Relaxed structures from a DFT study of an In vacancy near the interface of Al2O3 on As-terminated In0.5Ga0.5As(001)

They can include metastable forms and reference structures, such as a clean host or a free molecule. Learned potentials proposed many of the starting structures, and made any amorphous part.

A periodic cell (Al58As56Ga24H4In23O81, charge -2, net moment 1 μB), relaxed in r2SCAN:
246
Lattice="11.849 0 0 0 11.7451 0 -0.5169 -0.4714 31.2563" pbc="T T T"
As 3.938 4.597 0.028
As 0.976 0.786 0.279
As 8.202 7.671 0.312
As 10.645 4.73 0.412
H 5.182 5.399 0.359
As 8.669 1.718 0.486
As 0.659 6.384 0.475
As 9.728 9.585 0.669
As 3.798 9.835 0.826
In 6.276 2.668 1.275
Ga 2.896 0.313 1.617
In 11.606 2.63 1.721
In 5.964 8.538 1.736
Ga 2.611 5.532 1.826
In -0.031 8.513 1.847
Ga 9.122 5.87 1.936
Ga 8.885 11.574 1.994
As 2.079 9.867 2.664
As 4.451 1.556 3.02
As 7.563 4.231 3.026
As 4.319 6.925 3.1
As 1.456 4.003 3.297
As 7.408 10.078 3.299
As 10.436 1.032 3.509
As 10.275 7.276 3.548
Ga 8.902 2.668 4.543
In 5.946 5.533 4.624
Ga 3.078 8.499 4.554
In 5.778 11.646 4.607
Ga 2.921 2.676 4.753
In -0.011 5.586 4.779
Ga 8.861 8.781 4.9
As 1.427 0.995 5.813
As 10.371 10.402 5.924
As 7.432 1.323 6.083
As 7.428 7.146 6.113
As 1.571 7.211 6.089
As 4.245 10.097 6.073
As 10.146 4.15 6.154
As 4.281 4.21 6.15
In 0.034 2.58 7.391
Ga 2.897 5.716 7.549
In 11.717 8.759 7.455
Ga 2.809 11.602 7.483
Ga 8.87 11.556 7.472
In 5.86 2.734 7.617
Ga 8.802 5.692 7.572
In 5.843 8.643 7.566
As 1.493 4.195 8.945
As 4.225 1.253 9.044
As 10.18 1.305 8.987
As 4.232 7.169 9.039
As 10.177 7.206 8.996
As 1.517 10.101 9.029
As 7.461 10.143 9.003
As 7.431 4.254 9.074
Ga 2.863 2.776 10.448
In -0.122 5.654 10.426
Ga 8.84 2.773 10.453
In 5.791 5.703 10.529
Ga 2.848 8.611 10.485
Ga 8.795 8.671 10.475
In -0.1 11.579 10.465
In 5.86 11.567 10.513
As 1.457 1.366 11.94
As 1.439 7.127 11.942
As 7.451 1.374 11.966
As 4.189 4.215 12.013
As 10.16 4.2 11.993
As 7.39 7.209 11.961
As 4.259 10.045 11.95
As 10.16 10.144 11.991
Ga 2.86 -0.163 13.256
Ga 8.832 -0.049 13.427
Ga 2.736 5.647 13.439
Ga 8.729 5.692 13.354
In -0.118 8.619 13.441
In -0.102 2.773 13.548
In 5.858 2.806 13.493
In 5.821 8.621 13.538
As 4.186 1.243 14.774
As 10.027 7.127 14.842
As 1.483 10.234 14.772
As 4.066 7.101 14.899
As 7.477 10.254 14.858
As 7.361 4.406 15.015
As 10.175 1.335 15.114
As 1.434 4.23 15.123
Ga 2.899 8.846 16.23
In 5.678 -0.225 16.322
Ga 8.841 8.768 16.288
Ga 2.816 2.508 16.401
Ga 8.727 2.92 16.428
In 11.56 5.77 16.467
In -0.044 -0.248 16.568
In 5.57 5.714 16.553
As 0.798 7.967 17.481
As 6.624 7.976 17.512
As 7.329 1.377 17.748
H 8.438 0.342 17.757
As 2.126 0.589 17.803
As 4.549 3.535 17.788
As 4.698 9.604 17.841
As 10.688 9.459 17.908
As 9.961 4.555 18.255
H 1.132 7.683 18.934
Al 2.968 4 19.439
O 9.585 -0.221 19.763
O 1.366 4.708 19.761
Al -0.21 3.789 19.866
O 6.852 5.936 19.854
Al 6.89 7.881 19.917
O -0.046 1.998 19.97
Al 8.61 5.751 20.003
Al 1.531 1.091 20.085
Al 7.426 1.78 20.173
O 6.907 9.651 20.211
O 4.487 0.4 20.339
O 8.745 7.531 20.424
Al 10.362 1.088 20.514
O 9.085 2.368 20.544
Al 8.298 10.709 20.533
O 3.779 5.215 20.564
Al 5.591 10.864 20.637
Al 4.465 2.026 20.744
O 2.698 2.544 20.654
O 6.08 2.837 20.716
Al 5.437 5.79 20.89
O 7.093 0.21 20.951
Al 2.088 5.895 21.046
O 5.416 7.557 21.101
O 1.09 -0.073 21.303
O 2.599 7.57 21.433
O 11.1 3.904 21.595
O 8.699 5.006 21.643
O 0.344 6.445 21.597
Al 9.797 8.297 21.692
O -0.355 8.941 21.867
O 9.08 9.926 21.916
Al 9.28 3.359 22.038
Al 4.115 8.355 22.043
O 4.697 10.078 22.035
O 10.452 0.788 22.296
O 6.188 5.17 22.42
Al 1.039 7.904 22.404
Al 0.592 10.454 22.4
O 4.376 2.712 22.486
Al 6.136 3.368 22.475
O 1.941 4.817 22.505
Al 0.132 5.041 22.623
O 7.751 2.599 22.696
Al 2.679 3.249 22.729
Al 7.86 5.944 22.962
O 9.228 7.22 23.017
O 1.875 9.45 23.065
Al 11.372 1.898 23.339
O 1.2 2.48 23.292
Al 9.666 10.916 23.261
Al 4.741 11.027 23.599
O 10.057 3.046 23.689
O 5.833 0.791 23.782
O 4.063 7.758 23.752
O 11.346 10.776 23.849
O 8.421 0.114 24.068
O 3.484 0.564 24.137
Al 7.39 1.561 24.095
O 1.19 7.333 24.094
O 7.03 7.139 24.229
O 6.062 3.18 24.329
O 11.365 5.231 24.296
O 8.244 4.898 24.429
O 6.081 10.067 24.4
Al 4.588 1.986 24.487
O 3.191 3.351 24.614
Al 8.731 7.793 24.64
Al 2.524 8.604 24.597
O 8.983 9.517 24.555
Al 5.351 7.223 24.832
Al 9.904 4.331 24.917
O 3.708 10.015 24.866
O -0.054 1.445 25.004
Al 7.651 10.533 25.01
Al 1.478 2.453 25.188
Al 6.637 4.604 25.188
O 5.1 5.51 25.321
Al 0.774 6.085 25.309
Al -0.187 -0.227 25.424
Al 2.956 -0.252 25.691
Al 3.55 4.671 25.819
O 7.765 1.669 25.925
O 2.446 5.975 25.912
O 9.471 7.037 25.981
Al 5.257 9.902 26.016
O 1.295 10.798 25.97
O 0.91 3.791 26.166
O 2.4 1.366 26.264
O 4.888 2.031 26.321
O 5.267 8.15 26.356
O 2.173 8.503 26.364
O 10.259 0.107 26.494
O 9.783 3.481 26.456
O 7.027 10.321 26.636
Al 9.419 1.704 26.656
O 6.785 4.074 26.83
O 0.229 6.772 26.844
O 4.329 11.135 26.92
Al 6.471 2.319 26.987
Al 10.537 7.591 27.231
O 11.079 9.298 27.265
O 3.36 3.913 27.448
Al 1.071 9.615 27.385
Al 3.391 2.098 27.549
Al 2.06 7.021 27.482
Al 1.046 3.745 27.922
Al 10.539 10.861 27.997
Al 5.127 7.676 28.097
O 3.749 6.597 28.222
Al 9.62 3.757 28.343
Al 7.599 10.085 28.31
O 9.27 1.997 28.402
Al 6.688 4.91 28.389
O 6.52 6.645 28.449
O 8.312 8.53 28.418
O 0.374 11.18 28.397
O 1.726 2.184 28.568
O 11.292 4.16 28.637
O 1.575 5.412 28.618
O 6.776 2.087 28.699
O 1.67 8.485 28.72
O 8.967 11.171 28.704
Al 4.646 11.269 28.696
O 8.404 4.983 28.778
O 10.295 6.815 28.826
O 4.32 1.381 28.893
O 4.579 9.173 28.897
Al 3.52 4.987 28.986
O 5.288 4.208 29.147
Al 8.389 6.919 29.123
O 6.435 11.207 29.075
O 2.867 11.059 29.221
Al 1.46 0.528 29.367
Al 7.965 0.852 29.364
Al -0.153 5.769 29.357
Al 2.925 9.308 29.673
Al 5.364 2.507 29.841
H 9.535 9.429 30.488

A periodic cell (Al58As56Ga24H4In23O81, charge -3), relaxed in r2SCAN:
246
Lattice="11.849 0 0 0 11.7451 0 -0.5169 -0.4714 31.2563" pbc="T T T"
As 7.92 2.429 0.093
As 0.958 0.722 0.195
As 4.131 4.625 0.187
As 8.098 7.652 0.225
As 10.616 4.726 0.402
H 5.251 5.629 0.415
As 9.529 9.699 0.4
As 0.617 6.45 0.576
As 3.544 9.416 0.71
Ga 2.648 11.513 1.606
In 11.547 2.53 1.651
In 5.825 2.732 1.671
In 5.904 8.803 1.712
Ga 8.937 5.832 1.816
In 11.446 8.611 1.841
Ga 2.598 5.623 1.891
Ga 9.825 1.022 3.063
As 4.147 1.204 3.072
As 7.345 4.335 3.148
As 7.621 10.301 3.112
As 1.369 3.96 3.232
As 4.137 7.176 3.163
As 1.271 10.094 3.285
As 10.081 7.154 3.515
Ga 8.682 2.653 4.545
As 11.467 11.525 4.505
In 5.796 11.47 4.565
Ga 2.801 2.608 4.652
In 11.708 5.515 4.715
In 5.677 5.685 4.654
Ga 2.761 8.586 4.688
Ga 8.595 8.693 4.684
As 1.378 1.075 6.082
As 7.256 1.294 6.131
As 4.141 4.126 6.148
As 10.003 4.125 6.135
As 1.429 7.076 6.146
As 4.156 10.078 6.117
As 10.139 10.13 6.106
As 7.3 7.156 6.163
Ga 8.711 -0.11 7.531
In 11.681 2.667 7.506
Ga 2.793 5.62 7.579
Ga 8.71 5.684 7.566
In -0.124 8.61 7.59
In 5.726 8.623 7.62
Ga 2.811 11.52 7.609
In 5.73 2.716 7.661
As 1.401 4.164 9.036
As 7.381 10.12 9.036
As 4.133 1.251 9.135
As 10.082 1.275 9.065
As 7.339 4.239 9.089
As 4.132 7.107 9.066
As 10.059 7.17 9.055
As 1.459 10.057 9.111
Ga 2.769 2.75 10.534
Ga 8.73 2.77 10.497
In 11.638 5.644 10.485
Ga 2.791 8.548 10.546
Ga 8.715 8.66 10.526
In -0.173 11.546 10.522
In 5.715 5.676 10.563
In 5.804 11.562 10.559
As 1.38 1.328 12.002
As 7.389 1.354 12.017
As 10.084 4.171 12.034
As 1.37 7.093 11.999
As 7.311 7.188 11.996
As 4.208 10.009 11.978
As 10.089 10.113 12.033
As 4.122 4.194 12.062
Ga 2.811 -0.201 13.292
Ga 8.661 5.673 13.384
Ga 8.796 -0.055 13.465
In 5.806 2.796 13.533
Ga 2.681 5.621 13.486
In -0.175 8.602 13.478
In -0.173 2.748 13.597
In 5.764 8.605 13.585
As 4.149 1.211 14.793
As 1.434 10.204 14.806
As 4.007 7.084 14.936
As 9.972 7.106 14.863
As 7.43 10.245 14.884
As 7.321 4.383 15.046
As 10.125 1.309 15.163
As 1.389 4.202 15.153
Ga 2.862 8.835 16.27
Ga 8.793 8.752 16.303
In 5.647 -0.232 16.367
Ga 2.787 2.479 16.418
Ga 8.716 2.919 16.466
In 11.528 5.761 16.476
In 5.535 5.699 16.562
In -0.077 11.482 16.601
As 0.756 7.952 17.506
As 6.587 7.961 17.516
H 8.423 0.329 17.761
As 2.119 0.547 17.802
As 7.316 1.367 17.779
As 4.55 3.51 17.77
As 10.644 9.44 17.922
As 4.669 9.585 17.871
As 9.976 4.542 18.271
H 1.067 7.647 18.96
Al 2.998 3.996 19.434
O 9.633 -0.208 19.756
O 1.4 4.716 19.753
O 6.88 5.934 19.838
Al -0.177 3.803 19.873
Al 6.919 7.884 19.908
O -0.004 2.014 19.967
Al 8.638 5.749 19.981
Al 1.565 1.099 20.073
Al 7.473 1.782 20.203
O 6.952 9.66 20.186
O 4.545 0.4 20.322
O 8.772 7.526 20.405
Al 10.414 1.093 20.518
O 9.141 2.372 20.54
O 3.816 5.215 20.547
Al 8.352 10.707 20.52
O 2.735 2.53 20.602
Al 5.649 10.872 20.644
Al 4.491 2.023 20.734
O 6.105 2.834 20.71
Al 5.47 5.795 20.878
O 7.152 0.205 20.971
Al 2.125 5.893 21.036
O 5.452 7.563 21.09
O 1.131 -0.067 21.288
O 2.635 7.57 21.4
O 11.144 3.922 21.599
O 8.737 5.001 21.611
O 0.385 6.442 21.604
Al 9.851 8.279 21.662
O -0.303 8.944 21.84
O 9.133 9.901 21.886
Al 9.34 3.371 22.034
Al 4.141 8.37 22.018
O 4.751 10.082 22.026
O 10.508 0.78 22.295
O 6.232 5.173 22.402
Al 1.088 7.911 22.384
Al 0.649 10.457 22.384
O 4.391 2.719 22.471
Al 6.171 3.369 22.46
O 1.99 4.824 22.498
O 7.796 2.598 22.648
Al 0.185 5.04 22.642
Al 2.71 3.267 22.788
Al 7.919 5.939 22.926
O 9.279 7.207 22.99
O 1.947 9.456 23.022
Al 9.731 10.859 23.245
O 1.228 2.487 23.307
Al 11.41 1.885 23.358
Al 4.798 11.027 23.593
O 5.885 0.806 23.716
O 10.108 3.051 23.69
O 4.097 7.764 23.715
O 11.405 10.747 23.836
O 8.464 0.043 24.005
Al 7.479 1.507 24.002
O 3.534 0.559 24.118
O 1.222 7.373 24.081
O 7.078 7.099 24.228
O 6.091 3.207 24.293
O 11.436 5.229 24.319
Al 4.629 1.99 24.436
O 8.306 4.893 24.379
O 6.143 10.079 24.393
O 9.055 9.468 24.534
O 3.214 3.345 24.614
Al 8.808 7.744 24.637
Al 2.575 8.626 24.582
Al 5.378 7.222 24.793
Al 9.954 4.342 24.938
O 3.775 10.013 24.851
O -0.008 1.401 25.006
Al 7.727 10.485 24.999
Al 6.664 4.671 25.1
Al 1.515 2.413 25.23
O 5.094 5.518 25.264
Al 0.785 6.177 25.324
Al -0.138 -0.273 25.429
Al 3.027 -0.259 25.686
O 7.894 1.704 25.772
Al 3.573 4.66 25.824
O 2.438 5.935 25.923
O 9.59 6.977 25.944
O 1.369 10.754 25.915
Al 5.33 9.888 26.017
O 4.923 2.028 26.24
O 0.949 3.699 26.241
O 2.463 1.333 26.288
O 5.306 8.131 26.309
O 2.247 8.467 26.338
O 10.299 0.074 26.486
O 9.847 3.481 26.469
Al 9.494 1.701 26.641
O 7.124 10.255 26.625
Al 6.546 2.362 26.733
O 6.826 4.123 26.729
O 0.272 6.8 26.885
O 4.431 11.157 26.884
Al 10.534 7.6 27.291
O 11.142 9.297 27.269
O 3.451 3.889 27.446
Al 1.141 9.587 27.359
Al 2.103 7 27.512
Al 3.491 2.072 27.563
Al 1.107 3.698 27.981
Al 10.626 10.865 28.021
Al 5.171 7.645 28.05
O 3.811 6.543 28.23
O 6.883 1.956 28.344
Al 6.76 4.919 28.312
O 8.507 8.436 28.274
Al 7.728 9.991 28.298
O 0.482 11.186 28.33
O 9.377 1.946 28.398
Al 9.688 3.714 28.378
O 6.584 6.646 28.36
O 1.853 2.163 28.613
O 11.361 4.104 28.7
O 8.463 4.954 28.721
O 1.648 5.358 28.688
O 1.767 8.489 28.685
O 9.045 11.129 28.735
Al 4.76 11.264 28.668
O 4.672 9.172 28.789
O 4.473 1.386 28.902
O 10.37 6.746 28.859
Al 3.623 4.915 28.998
O 6.545 11.129 29.041
O 5.403 4.164 29.109
Al 8.47 6.869 29.138
O 2.983 11.071 29.173
Al 7.944 0.793 29.27
Al 1.562 0.491 29.362
Al -0.104 5.71 29.446
Al 3.046 9.317 29.636
Al 5.723 2.456 29.672
H 9.865 8.823 30.447

A periodic cell (Al58As56Ga24H4In23O81, charge -3), relaxed in r2SCAN:
246
Lattice="11.849 0 0 0 11.7451 0 -0.5169 -0.4714 31.2563" pbc="T T T"
As 0.905 0.72 0.242
As 7.909 2.111 0.247
As 4.109 4.639 0.188
As 8.139 7.775 0.256
As 10.642 4.774 0.42
H 5.23 5.643 0.401
As 0.64 6.486 0.565
As 3.425 9.291 0.646
As 9.651 9.706 0.691
In 5.762 8.719 1.594
In 11.659 2.646 1.696
Ga 2.487 11.324 1.738
In 5.698 2.844 1.758
Ga 8.997 5.925 1.842
Ga 8.603 0.022 1.863
Ga 2.602 5.645 1.92
In 11.751 8.648 2.035
As 4.037 1.233 3.033
As 7.38 4.391 3.098
As 4.171 7.15 3.175
As 7.278 10.132 3.224
As 10.183 1.163 3.326
As 1.408 4.041 3.313
As 10.11 7.247 3.529
As 1.206 10.274 3.58
Ga 8.733 2.755 4.503
Ga 2.746 8.671 4.591
In 5.653 11.627 4.634
In 5.715 5.69 4.689
Ga 2.756 2.594 4.761
In 11.724 5.61 4.774
Ga 8.753 8.81 4.857
As 1.253 1.002 5.918
As 10.271 10.417 5.926
As 7.329 1.333 6.067
As 4.145 4.165 6.145
As 10.03 4.165 6.15
As 7.317 7.205 6.146
As 4.126 10.103 6.139
As 1.448 7.181 6.159
In -0.106 2.622 7.451
In 11.589 8.749 7.457
Ga 2.711 11.608 7.522
Ga 8.758 11.552 7.465
In 5.761 2.737 7.606
Ga 2.776 5.673 7.565
Ga 8.694 5.714 7.566
In 5.729 8.666 7.614
As 10.059 1.298 9.012
As 1.391 4.193 9.008
As 10.069 7.209 9.024
As 1.408 10.088 9.045
As 7.365 10.157 9.042
As 4.134 1.269 9.069
As 7.334 4.256 9.075
As 4.125 7.146 9.051
Ga 2.776 2.773 10.479
Ga 8.741 2.778 10.464
In 5.704 5.704 10.533
In 11.631 5.673 10.452
Ga 2.752 8.6 10.489
Ga 8.699 8.674 10.495
In 5.765 11.58 10.534
In 11.657 11.581 10.468
As 1.38 1.349 11.961
As 7.371 1.375 11.989
As 4.117 4.215 12.037
As 10.08 4.194 12.01
As 1.36 7.125 11.972
As 7.307 7.2 11.981
As 4.175 10.034 11.959
As 10.084 10.141 12.01
Ga 2.79 -0.175 13.271
Ga 8.765 -0.05 13.435
Ga 8.661 5.687 13.364
In 5.793 2.811 13.51
Ga 2.671 5.647 13.455
In -0.187 8.626 13.457
In 5.746 8.623 13.546
In -0.165 2.773 13.553
As 4.136 1.229 14.781
As 1.428 10.221 14.8
As 4.005 7.099 14.923
As 9.967 7.119 14.853
As 7.417 10.248 14.868
As 7.316 4.396 15.035
As 10.13 1.323 15.121
As 1.386 4.218 15.134
In 5.632 -0.229 16.34
Ga 2.852 8.842 16.262
Ga 8.786 8.761 16.29
Ga 2.78 2.498 16.407
Ga 8.694 2.902 16.429
In 11.522 5.767 16.46
In 5.528 5.707 16.553
In -0.09 11.492 16.587
As 0.744 7.96 17.499
As 6.582 7.965 17.515
H 8.421 0.318 17.745
As 2.103 0.571 17.799
As 7.315 1.357 17.762
As 4.548 3.51 17.772
As 10.633 9.45 17.916
As 4.67 9.596 17.87
As 9.976 4.526 18.258
H 1.057 7.656 18.953
Al 2.997 3.98 19.439
O 9.62 -0.213 19.76
O 1.4 4.698 19.76
O 6.883 5.916 19.84
Al -0.18 3.788 19.871
Al 6.921 7.865 19.906
O -0.007 2 19.979
Al 8.64 5.729 19.984
Al 1.565 1.087 20.083
Al 7.472 1.767 20.183
O 6.95 9.639 20.193
O 4.529 0.392 20.329
O 8.775 7.508 20.411
Al 10.407 1.083 20.52
O 9.133 2.36 20.545
Al 8.341 10.694 20.52
O 2.735 2.526 20.643
O 3.818 5.196 20.558
Al 5.631 10.851 20.618
Al 4.499 2.014 20.742
O 6.116 2.822 20.715
Al 5.474 5.773 20.882
O 7.135 0.192 20.951
Al 2.128 5.874 21.043
O 5.454 7.542 21.09
O 1.13 -0.081 21.296
O 2.637 7.554 21.404
O 11.143 3.904 21.603
O 8.74 4.986 21.621
O 0.387 6.423 21.606
Al 9.846 8.271 21.667
O -0.304 8.927 21.846
O 9.132 9.898 21.889
Al 9.338 3.353 22.041
Al 4.147 8.35 22.015
O 4.745 10.066 22.018
O 10.502 0.773 22.3
O 6.236 5.156 22.41
Al 1.087 7.893 22.384
Al 0.648 10.44 22.387
O 4.411 2.701 22.484
Al 6.181 3.352 22.47
O 1.993 4.803 22.505
Al 0.189 5.021 22.644
O 7.802 2.584 22.672
Al 2.717 3.237 22.763
Al 7.921 5.925 22.938
O 9.287 7.192 22.997
O 1.942 9.437 23.028
Al 9.731 10.872 23.239
O 1.237 2.468 23.311
Al 11.416 1.875 23.359
Al 4.799 11.009 23.586
O 5.89 0.782 23.744
O 10.111 3.037 23.7
O 4.105 7.743 23.716
O 11.404 10.744 23.837
O 8.469 0.051 24.025
Al 7.471 1.512 24.04
O 3.536 0.543 24.12
O 1.234 7.343 24.079
O 7.088 7.096 24.224
O 6.108 3.179 24.314
O 11.443 5.208 24.325
O 8.308 4.881 24.402
O 6.141 10.047 24.38
Al 4.636 1.968 24.455
O 9.057 9.465 24.53
O 3.227 3.322 24.62
Al 8.812 7.741 24.637
Al 2.583 8.602 24.573
Al 5.39 7.201 24.791
O 3.775 9.995 24.846
Al 9.96 4.327 24.942
O -0.004 1.398 25.011
Al 7.721 10.474 24.982
Al 6.676 4.637 25.131
Al 1.529 2.403 25.228
O 5.113 5.497 25.271
Al 0.807 6.144 25.32
Al -0.133 -0.278 25.428
Al 3.028 -0.276 25.684
O 7.885 1.685 25.828
Al 3.592 4.636 25.829
O 2.459 5.915 25.927
O 1.368 10.746 25.922
O 9.583 6.98 25.956
Al 5.327 9.866 26.007
O 2.469 1.319 26.291
O 4.938 1.998 26.268
O 0.969 3.687 26.25
O 5.324 8.108 26.314
O 2.251 8.45 26.325
O 10.316 0.071 26.501
O 9.851 3.474 26.481
O 7.121 10.248 26.609
Al 9.506 1.691 26.653
Al 6.546 2.341 26.806
O 6.819 4.106 26.771
O 0.286 6.768 26.88
O 4.425 11.131 26.881
Al 10.565 7.578 27.279
O 11.147 9.281 27.266
Al 1.147 9.572 27.353
O 3.492 3.87 27.46
Al 2.121 6.984 27.502
Al 3.487 2.049 27.574
Al 1.106 3.68 27.992
Al 10.637 10.849 28.026
Al 5.19 7.631 28.058
O 3.83 6.527 28.233
O 8.484 8.455 28.32
Al 7.717 10.003 28.277
O 9.377 1.943 28.412
O 6.894 2.006 28.448
Al 9.694 3.714 28.388
Al 6.761 4.887 28.362
O 6.591 6.621 28.416
O 0.488 11.156 28.354
O 1.854 2.145 28.626
O 11.364 4.107 28.704
O 1.666 5.335 28.688
O 1.769 8.462 28.662
O 9.048 11.124 28.729
Al 4.75 11.225 28.665
O 8.466 4.943 28.766
O 4.684 9.169 28.774
O 4.466 1.349 28.906
O 10.371 6.755 28.858
Al 3.624 4.902 29.006
O 6.546 11.139 29.018
Al 8.475 6.882 29.15
O 5.425 4.121 29.195
O 2.977 11.048 29.19
Al 7.974 0.795 29.272
Al 1.549 0.469 29.403
Al -0.092 5.715 29.447
Al 3.047 9.286 29.622
Al 5.671 2.383 29.752
H 9.604 9.434 30.526

A periodic cell (Al58As56Ga24H4In23O81, charge -2, net moment 1 μB), relaxed in r2SCAN:
246
Lattice="11.849 0 0 0 11.7451 0 -0.5169 -0.4714 31.2563" pbc="T T T"
As 0.911 0.791 0.244
As 7.919 2.121 0.229
As 4.111 4.697 0.205
As 8.112 7.786 0.269
As 10.678 4.875 0.43
H 5.225 5.717 0.386
As 0.679 6.575 0.576
As 3.429 9.43 0.716
As 9.61 9.735 0.667
In 5.764 8.744 1.647
In 11.657 2.723 1.682
In 5.733 2.935 1.712
Ga 2.635 11.581 1.651
Ga 8.59 0.072 1.832
Ga 2.61 5.688 1.939
Ga 9.008 5.972 1.861
In 11.679 8.701 2.033
As 4.128 1.323 3.052
As 7.421 4.412 3.102
As 4.189 7.159 3.21
As 7.315 10.16 3.226
As 10.21 1.182 3.279
As 1.427 4.065 3.311
As 1.431 10.243 3.42
As 10.126 7.272 3.559
Ga 8.768 2.752 4.508
In 5.697 11.64 4.642
In 5.759 5.692 4.706
Ga 2.827 8.643 4.704
Ga 2.784 2.628 4.763
In 11.748 5.621 4.777
Ga 8.764 8.828 4.88
As 1.306 0.977 5.87
As 10.303 10.416 5.921
As 7.363 1.346 6.072
As 4.174 4.177 6.149
As 10.059 4.168 6.141
As 1.455 7.186 6.184
As 7.345 7.211 6.158
As 4.182 10.125 6.165
In -0.092 2.59 7.423
In 11.598 8.76 7.488
Ga 2.737 11.614 7.533
Ga 8.796 11.562 7.469
In 5.786 2.742 7.617
Ga 2.803 5.673 7.58
Ga 8.722 5.711 7.577
In 5.765 8.659 7.645
As 10.088 1.297 9.013
As 1.407 4.171 8.981
As 10.09 7.203 9.031
As 1.432 10.096 9.047
As 7.401 10.163 9.039
As 4.157 1.27 9.068
As 7.357 4.261 9.078
As 4.145 7.146 9.058
In 11.656 5.655 10.448
Ga 2.795 2.772 10.479
Ga 8.762 2.781 10.468
In 5.725 5.704 10.546
Ga 2.771 8.602 10.497
Ga 8.723 8.674 10.505
In -0.169 11.582 10.483
In 5.789 11.578 10.537
As 1.4 1.353 11.962
As 7.391 1.376 11.986
As 4.133 4.212 12.033
As 10.099 4.192 12.009
As 1.377 7.12 11.962
As 7.326 7.203 11.982
As 4.197 10.033 11.956
As 10.104 10.14 12.012
Ga 2.809 -0.177 13.27
Ga 8.78 -0.051 13.439
Ga 8.677 5.686 13.367
In 5.808 2.808 13.512
Ga 2.686 5.644 13.454
In -0.17 8.617 13.459
In -0.151 2.77 13.559
In 5.763 8.62 13.553
As 4.148 1.227 14.778
As 1.442 10.219 14.791
As 4.019 7.094 14.916
As 9.982 7.116 14.852
As 7.43 10.247 14.867
As 7.327 4.395 15.03
As 10.14 1.321 15.121
As 1.397 4.22 15.129
In 5.642 -0.231 16.34
Ga 2.863 8.837 16.255
Ga 8.8 8.759 16.291
Ga 2.789 2.498 16.401
Ga 8.701 2.903 16.433
In 11.532 5.763 16.465
In 5.536 5.704 16.555
In -0.078 11.487 16.583
As 0.76 7.956 17.493
As 6.594 7.961 17.511
H 8.425 0.318 17.748
As 2.112 0.571 17.793
As 7.317 1.356 17.759
As 4.549 3.509 17.77
As 10.649 9.447 17.914
As 4.677 9.591 17.86
As 9.973 4.519 18.25
H 1.08 7.659 18.947
Al 2.99 3.972 19.437
O 9.608 -0.232 19.757
O 1.391 4.687 19.758
O 6.871 5.908 19.837
Al -0.186 3.772 19.865
Al 6.911 7.857 19.907
O -0.017 1.984 19.974
Al 8.629 5.721 19.979
Al 1.557 1.075 20.08
Al 7.457 1.759 20.182
O 6.935 9.629 20.196
O 4.514 0.378 20.33
O 8.766 7.499 20.41
Al 10.394 1.068 20.513
O 9.121 2.347 20.537
Al 8.327 10.683 20.522
O 2.724 2.518 20.649
O 3.807 5.186 20.56
Al 5.618 10.84 20.622
Al 4.487 2 20.745
O 6.099 2.813 20.713
O 7.122 0.183 20.95
Al 5.463 5.764 20.881
Al 2.117 5.864 21.043
O 5.444 7.532 21.093
O 1.124 -0.095 21.292
O 2.626 7.541 21.414
O 11.131 3.891 21.595
O 8.728 4.977 21.615
O 0.375 6.415 21.606
Al 9.836 8.26 21.669
O -0.316 8.916 21.853
O 9.118 9.886 21.89
Al 9.324 3.342 22.03
Al 4.137 8.336 22.022
O 4.729 10.054 22.02
O 10.489 0.758 22.294
O 6.225 5.147 22.41
Al 1.074 7.879 22.393
Al 0.64 10.428 22.384
O 4.399 2.685 22.49
Al 6.167 3.345 22.468
O 1.976 4.787 22.503
Al 0.173 5.011 22.636
O 7.787 2.574 22.665
Al 2.699 3.22 22.749
Al 7.908 5.917 22.932
O 9.272 7.181 22.999
O 1.926 9.424 23.04
Al 9.722 10.862 23.235
O 1.224 2.446 23.31
Al 11.4 1.862 23.353
Al 4.782 10.996 23.586
O 5.876 0.768 23.745
O 10.095 3.024 23.688
O 4.094 7.736 23.727
O 11.396 10.741 23.835
O 8.455 0.036 24.019
Al 7.458 1.496 24.027
O 3.521 0.531 24.122
O 1.224 7.325 24.089
O 7.075 7.082 24.236
O 6.093 3.171 24.315
O 11.429 5.196 24.319
Al 4.619 1.96 24.445
O 8.295 4.871 24.394
O 6.123 10.031 24.381
O 9.045 9.452 24.537
O 3.208 3.314 24.618
Al 8.799 7.728 24.64
Al 2.568 8.588 24.582
Al 5.379 7.199 24.804
Al 9.945 4.317 24.922
O 3.758 9.985 24.855
O -0.034 1.402 25.019
Al 7.706 10.461 24.977
Al 6.663 4.636 25.122
Al 1.513 2.402 25.222
O 5.1 5.493 25.276
Al 0.799 6.114 25.324
Al -0.146 -0.28 25.422
Al 3.01 -0.285 25.685
O 7.876 1.678 25.814
Al 3.581 4.629 25.822
O 2.454 5.911 25.939
O 1.347 10.743 25.939
O 9.565 6.968 25.966
Al 5.31 9.862 26.006
O 0.955 3.694 26.243
O 2.447 1.313 26.288
O 4.92 1.986 26.263
O 5.308 8.105 26.333
O 2.23 8.445 26.34
O 10.296 0.05 26.492
O 9.838 3.466 26.462
Al 9.498 1.677 26.627
O 7.102 10.254 26.608
Al 6.533 2.336 26.781
O 6.806 4.101 26.765
O 0.277 6.742 26.888
O 4.402 11.116 26.893
Al 10.563 7.554 27.275
O 11.13 9.26 27.275
Al 1.127 9.564 27.362
O 3.482 3.865 27.456
Al 2.104 6.978 27.506
Al 3.474 2.046 27.561
Al 1.079 3.677 27.987
Al 10.609 10.831 28.011
Al 5.167 7.627 28.075
Al 9.67 3.712 28.336
O 3.806 6.524 28.252
O 8.435 8.454 28.343
Al 7.687 10.004 28.277
O 9.357 1.938 28.388
O 6.873 1.996 28.427
Al 6.738 4.872 28.359
O 6.565 6.606 28.436
O 0.451 11.149 28.371
O 1.832 2.145 28.616
O 11.333 4.098 28.699
O 1.645 5.312 28.707
O 1.746 8.454 28.683
O 9.027 11.119 28.727
Al 4.724 11.217 28.67
O 8.445 4.927 28.769
O 4.651 9.155 28.818
O 4.438 1.342 28.908
O 10.343 6.749 28.862
Al 3.597 4.892 28.999
O 6.52 11.139 29.023
Al 8.442 6.873 29.142
Al 7.965 0.798 29.245
O 5.405 4.104 29.199
O 2.944 11.046 29.192
Al 1.524 0.477 29.38
Al -0.131 5.699 29.462
Al 3.009 9.291 29.639
Al 5.659 2.367 29.727
H 9.611 9.41 30.513
